amorphous HfO2 surface bearing 6.7 OH groups per nm², reaction O-H* + Ge2H6 → O-GeH3* + GeH4, 1.19 nm² cell, gas at 10 Pa / transition-state theory on optB88-vdW//r²SCAN+rVV10 (remark: r2SCAN+rVV10 missed its lab check on sticking probabilities; a higher saddle may lie on the way; an approximate top, which may be no true saddle; one patch of a glass that a learned potential made) / Arrhenius activation energy of the reaction from the adsorbed state at 250 °C 0.97 eV / base-10 logarithm of the unimolecular rate constant from the adsorbed state in s⁻¹ at 250 °C 1.5 / log10 of the reverse rate constant in s⁻¹ at 250 °C 2.8 / log10 of the reactive uptake coefficient at 250 °C -8.3